Computed values

Q: What does LAK on r²SCAN geometries give for an In atom (bonded to 6 O; 3.99 Å from the defect) at an O vacancy (charge +2; the missing O was bonded to 2 In and 1 Zn; nearest metals In at 2.4 Å, Zn at 2.5 Å, In at 2.6 Å, In at 3.3 Å and In at 3.6 Å) in amorphous mixed oxide of indium, gallium and zinc in the atomic proportions 10:1:1 (remark: such values missed their lab check, which had only other elements; a learned potential made the glass; the structure isn't a minimum in HSE06; includes a lasting rearrangement of the glass)?
A: The nuclear quadrupole interaction constant C_Q(¹¹⁵In) is 303 MHz.

Q: What does DFT-r2SCAN give for the Co_Ni substitutional defect at the Σ11 (113) symmetric [1-10]-tilt grain boundary in fluorite NiSi2 (replacing Ni at the most open boundary site, coverage of one solute atom per 0.72 nm²) (remark: not checked against measurements)?
A: The segregation energy from substitutional solution in the NiSi2 bulk (negative when the solute is bound) is 0.36 eV.

Q: What does RPBE//r²SCAN+rVV10 give for the etch step (*O)3Si(OH) + HF(g) + NH3(g) → (*O)2SiF(OH) + *OH + NH3(g) (HF breaking the Si-O back bond, with NH3 as the proton's relay) on amorphous SiO2 with a free OH density of 1.4 nm⁻² (Si site with initial Si-O bond lengths of 1.62, 1.64, 1.64 and 1.66 Å, cleavage of the 1.66 Å bond, 1.45 nm² surface cell) (remark: r2SCAN+rVV10 missed its lab check on barriers; a higher saddle may lie on the way; one patch of a glass that a learned potential made; one site of one small amorphous model; the barrier may be largely the molecule's release from another site; the saddle may be that of another motion; the surface is metastable, as it has a lower form)?
A: The activation energy from the adsorbed state is 1.37 eV, the E(TS) − E(separated reactants) is 0.22 eV and the backward barrier from the surface-bound products is 2.25 eV.

Q: What does PBEsol on r²SCAN geometries give for Mg replacing Nb in Nb2N (space group P-31m, #162) (remark: not checked against measurements)?
A: The Mg impurity formation energy, referenced to bulk Mg and bulk Nb is 1.28 eV.

Q: What does DD-PBE0 on HSE06 geometries give for Rh replacing Mg in rock-salt MgO (charge 0, spin 1/2, about D4h symmetry, nucleus: Mg with 6 O at 2.09 to 2.10 Å, 4.22 Å from the atom with the most spin, mean of 4 alike) (remark: the isotropic part lacks core polarization)?
A: The ²⁵Mg isotropic hyperfine coupling constant is -0.68 MHz and the b(²⁵Mg) = (A∥ − a)/2 is -0.09 MHz.

Q: What does r²SCAN-D4/SMD//B3LYP-D4 give for the Si-N bond-breaking reaction in wet etching of silicon nitride (modeled as a Si(NH2)F2-N(SiH3)2 cluster) by aqueous OH⁻ with N(CH3)4⁺ (3 more waters included explicitly, 1 mol dm⁻³ etchant with its components already associated, proceeds associatively) (remark: this method missed its lab check)?
A: The TS4 Gibbs energy ΔG referenced to the separate reactants at 25 °C (Si–N bond rupture) is -1.6 kJ/mol and the Gibbs energy ΔG of the post-reactive complex relative to the reactants at infinite separation (25 °C) is -76.3 kJ/mol.

Q: What does r²SCAN on HSE06 geometries give for a defect pair of In replacing Hf and Ti replacing Hf in monoclinic HfO2 (space group P21/c, #14) (charge 0, spin 1/2, about C1 symmetry, nucleus: Hf with 7 O at 2.03 to 2.24 Å, 3.94 Å from the atom with the most spin) (remark: hardly checked against measurements for such a metal; a lower, rearranged state exists; the isotropic part lacks core polarization)?
A: The ¹⁷⁷Hf Fermi contact hyperfine interaction is -2.66 MHz and the ¹⁷⁷Hf anisotropic hyperfine parameter b (A∥ = a + 2b) is -0.06 MHz.

Task: estimate the r²SCAN+rVV10//rev-vdW-DF2 result for Ru(CH2CHCH2)2* dissociation to Ru(CH2CHCH2)(CH2CCH2)* + H* at the (0001) surface of ruthenium (remark: the same calculation in rev-vdW-DF2 missed its lab check).
Answer: activation barrier relative to the adsorbed reactant 0.55 eV